Computed values

amorphous SiO2 with 4.1 OH per nm², C atom (in a molecule with no bond to the surface; bonded to 2 H, C and Si) of intact adsorbed Si(nPr)(OMe)3, coverage 0.69 per nm² / PBEsol ΔSCF on r2SCAN+rVV10 geometries (remark: its lab check passed, but had no case like this; one small patch, and a learned potential made the glass; the surface is metastable, as it has a lower form) / C 1s XPS peak position on a binding-energy scale zeroed at the adsorbate-free surface's vacuum level and calibrated with one measured line: 289.57 eV